PBEsol ΔSCF on r2SCAN+rVV10 geometries gives a surface Ni atom (bonded to 5 Si, and to I of the adsorbate; level with the adsorbate-free surface's top heavy atom) beside intact adsorbed SiI4 on clean NiSi(010) (Pnma setting, b the shortest axis) (at a coverage of 0.89/nm²) (remark: its lab check passed, but had no case like this; the thin slab distorts; the surface is metastable, as it has a lower form; partly dissociated, with a bond stretched by over 18%; its calibration, in a metal, may not carry over; at best metastable, as a reacted form is lower) a core-level Ni 2p3/2 binding energy (from the Fermi level, calibrated to one measured line) of 852.77 eV.